Compound & System & Functional & Remark & Harm. freq. [1/cm] \\
\hline
amorphous SiO2 surface with 4.1 OH groups per nm² & band of the Si-O stretch of OH bonded to Si (mixed with the Si-O stretch of O bonded to Hf and Si; the higher in wavenumber of 2 such; one mode per cell) at the reacting site after the step O-H* + O-HfCl3* → (O)2HfCl2* + HCl (earlier: HfCl4 binds at O-H and loses Cl as HCl), in-plane cell area of 1.5 nm² & PBEsol & such values missed their lab check in r2SCAN+rVV10; one small patch, and a learned potential made the glass; the product may have lower forms & 1014 \\